[r2SCAN ΔSCF on r2SCAN+rVV10 geometries] (0001) face of wurtzite-structure ZnO after hydroxylation, carrying 5.6 OH bridges per nm², surface Zn atom (bonded to 4 O; 1.3 Å below the adsorbate-free surface's top heavy atom; one of 2 alike) beside the adsorbed product of the step O-H* + InCp → O-In* + CpH, coverage 0.92 per nm² (remark: its lab check passed, but had no case like this; the slab has an unscreened polarization field; the slab's own field lowers the top's lines by roughly 0.2 eV against the substrate's; the product may have lower forms): E_B(Zn 2p3/2) − E_B(substrate Zn 2p3/2) = 0.36 eV, initial-state term of ΔE_B(Zn 2p3/2) relative to the substrate line = 0.31 eV